When the etch step (*Ge)2(*GeH)Ge(NH2) + HF(g) → (*Ge)2GeF(NH2) + *GeH2 (HF breaking the Ge-Ge dimer bond) on H/Ge(100)-(2×1) with H-Ge-Ge-H dimers (in-plane cell area of 1.28 nm²) is calculated with transition-state theory on HSE06-D3(BJ)//r2SCAN+rVV10 with a ωB97M-V cluster correction (remark: r2SCAN+rVV10 missed its lab check on barriers; a higher saddle may lie on the way), the log₁₀[r(1 Torr, 250 °C)/s⁻¹] for reaction from the gas phase (r per free site) is -5.6, the log₁₀[r(1 Torr, 600 °C)/s⁻¹] for reaction from the gas phase (r per free site) is -1.9, the decadic logarithm of the barrier-crossing rate constant in s⁻¹ from the adsorbed state at 25 °C is -12.7, the decadic logarithm of the barrier-crossing rate constant in s⁻¹ from the adsorbed state at 250 °C is -1.5 and the decadic logarithm of the barrier-crossing rate constant in s⁻¹ from the adsorbed state at 600 °C is 4.6.
When the reaction O-Sb(OEt)2* + H → O-Sb(OEt)* + EtOH (ligand's removal by a hydrogen atom; following O-H* + Sb(OEt)3 → O-Sb(OEt)2* + EtOH; the grafted Sb is bonded to one O of the surface) on α-cristobalite SiO<sub>2</sub>(101) with 4.9 Q3 silanols (single Si-OH) per nm² (surface supercell of 1.63 nm²) is calculated with transition-state theory on ωB97M-V//r2SCAN+rVV10 with a CCSD(T) cluster correction (remark: not checked against measurements; a lower path may exist), the log10 of the gas-surface reaction rate in s⁻¹ per free site at a reactant gas pressure of 1 Torr and 100 °C is -5.3, the log10 of the gas-surface reaction rate in s⁻¹ per free site at a reactant gas pressure of 1 Torr and 200 °C is -3.2, the log10 of the gas-surface reaction rate in s⁻¹ per free site at a reactant gas pressure of 1 Torr and 300 °C is -1.8 and the log10 of the gas-surface reaction rate in s⁻¹ per free site at a reactant gas pressure of 1 Torr and 400 °C is -0.8.